Simulation summary

## ThFeS3 (space group Cmcm, No. 63)
r2SCAN+rVV10 results
average volume per atom: 19.7 Å³/atom

## Ba3CdTiN4 (space group P4/nmm), no spin
r2SCAN results
average volume per atom: 20.1 Å³/atom

## BiXeF9 (space group P-1, No. 2)
r2SCAN+D4 results
average volume per atom: 15.6 Å³/atom

## RuSr2H4 (space group I4/mmm, No. 139)
r2SCANh results
average volume per atom: 14.9 Å³/atom

## EuLi2O2 (space group P-3m1, No. 164)
PBE results
average volume per atom: 11.8 Å³/atom

## KNa2Au3Te3 (space group R-3c)
r2SCAN+rVV10 results
average volume per atom: 27.4 Å³/atom

## Pt3Ac2Si (space group P6/mmm, No. 191)
r2SCAN results
average volume per atom: 24.2 Å³/atom

## Rb5S2Cl (space group P212121)
r2SCAN+rVV10 results
average volume per atom: 34.7 Å³/atom